compound	symmetry	system	theory	mean outward displacement of first-shell atoms from the defect site [Å]	maximum host-atom displacement Δr<sub>max</sub> [Å]
Pd<sub>5</sub>Cu<sub>5</sub>B<sub>2</sub>	F-43m	neutral vacancy on the palladium sublattice (VPd) (14-fold site), supercell of 24 atoms	r2SCAN	-0.013	0.095
TiNi<sub>9</sub>Sb<sub>2</sub>	P4/mmm	neutral antisite antimony on the titanium sublattice (SbTi), supercell of 48 atoms	r2SCAN	0.050	0.054
CaMgLa<sub>2</sub>	P4mm	neutral antisite lanthanum on the calcium sublattice (LaCa), supercell of 32 atoms	r2SCAN	-0.068	0.360
PuRu<sub>2</sub>	Fd-3m	neutral vacancy on the ruthenium sublattice (VRu), supercell of 24 atoms	PBEsol	-0.086	0.089